{"formula": "orthorhombic ZnGeN2", "case": "biaxially strained by -1% in the (001) plane", "xc": "PBE+D3", "hole effective mass (harmonic mean over directions) [m_e]": 0.468, "E_strained − E_unstrained [meV/atom]": 2.761, "average in-plane normal stress (+ tensile, − compressive) [GPa]": -3.841}
{"formula": "K2AgAlCl6 (potassium silver aluminum chloride)", "sg": "Fm-3m, no. 225", "case": "biaxially strained by +1.6% in the (001) plane", "xc": "DFT (PBE)", "hole effective mass (harmonic mean over directions) [m_e]": 1.036, "E_strained − E_unstrained [meV/atom]": 1.587, "average in-plane normal stress (+ tensile, − compressive) [GPa]": 0.569}
{"formula": "ordered W0.25Mo0.75Te2", "sg": "Imm2, no. 44", "case": "biaxially strained by -1% in the (010) plane", "xc": "rev-vdW-DF2", "hole effective mass (harmonic mean over directions) [m_e]": 0.669, "E_strained − E_unstrained [meV/atom]": 2.553, "average in-plane normal stress (+ tensile, − compressive) [GPa]": -1.571}
{"formula": "M'-YTaO4", "sg": "P2/c, no. 13", "case": "biaxially strained by +0.5% in the (100) plane", "xc": "DFT (PBEsol)", "hole effective mass (harmonic mean over directions) [m_e]": 1.843, "E_strained − E_unstrained [meV/atom]": 0.402, "average in-plane normal stress (+ tensile, − compressive) [GPa]": 1.349}
{"formula": "ordered Hf0.25Ti0.75O2", "sg": "P-42m, no. 111", "xc": "DFT (PBEsol)", "remark": "doubtful", "hole effective mass (harmonic mean over directions) [m_e]": 1.608}
{"formula": "BaSnTi2O6 (barium tin titanium oxide)", "sg": "P4/mmm, no. 123", "xc": "r2SCAN meta-GGA", "remark": "doubtful", "hole effective mass (harmonic mean over directions) [m_e]": 1.509}
{"formula": "orthorhombic tridymite (SiO2)", "sg": "C2221, no. 20", "case": "+4.5% [010] uniaxial strain", "xc": "r2SCAN meta-GGA", "remark": "doubtful", "hole effective mass (harmonic mean over directions) [m_e]": 2.397}
{"formula": "Ca2ZrHfO6 (calcium zirconium hafnium oxide)", "sg": "R3m, no. 160", "xc": "SCAN", "hole effective mass (harmonic mean over directions) [m_e]": 1.504}